Simulation summary

1. Co$_{3}$Ni (Pmmn, #59): DFT (LDA) magnetic moment 1.41 μB/atom
2. Ag$_{6}$AlGaMg$_{8}$ (I4/mmm, #139): DFT (r2SCAN) density of states within about 0.4 eV of the Fermi level 0.282 states/eV per atom
3. CrPt2Ni (P4/mmm), W substituting for Cr, 12.5% W: DFT (r2SCAN) density of states within about 0.4 eV of the Fermi level 0.897 states/eV per atom, spin polarisation near the Fermi level 25.40 %, net spin moment of the cell 27.76 μB, largest spin moment on one atom 3.184 μB
4. Al$_{7}$Ga$_{2}$W$_{2}$(010) slab (C2/m, #12), 8.1 Å film: HISS+SOC density of states within about 0.2 eV of the Fermi level 0.430 states/eV per atom
5. 2H-NbS$_{2}$: rev-vdW-DF2 density of states within about 0.4 eV of the Fermi level 0.715 states/eV per atom
6. BiPd$_{4}$Pt$_{4}$(100) slab (I4/mmm, #139), 16.9 Å film: DFT (r2SCAN) surface energy 1.72 J/m2
7. Au$_{4}$Cu$_{5}$Zn(110) slab (C2/m, #12), 11.2 Å film: hybrid DFT (HSE06) (remark: doubtful: it includes the strain energy of another functional's geometry) surface energy 1.26 J/m2
8. CaCl$_{6}$In$_{2}$Pb (R3, #146), In$_\text{i}^{0}$, 30-atom cell: AM05 (remark: doubtful: the moment doesn't fit the electron count, so bands are partly filled on this k-mesh) net spin moment of the cell 0.556 μB, largest spin moment on one atom 0.066 μB